Simulation summary

Formula  System  Functional  Remark  Transition-state energy relative to the separated reactants [eV]  Energy barrier with respect to the adsorbed state [eV]
amorphous SiO2 surface with an OH density of 4.1 nm⁻²  reaction O-[C3H9Si]* + MoCp2H2 → O-MoH(C5H5)2* + [C3H9Si]H (MoCp2H2 = bis(cyclopentadienyl)dihydridomolybdenum) at a full inhibitor layer of (dimethylamino)trimethylsilane (bound by SiMe3(NMe2) + H* → SiC3H9* + C2H7N; 2.8 per nm²), 1.45 nm² periodic slab model  r²SCAN+rVV10  not checked against measurements; a spectator ligand has slipped on or left its metal; one patch of a glass that a learned potential made; the slab has a lower form  3.07  3.67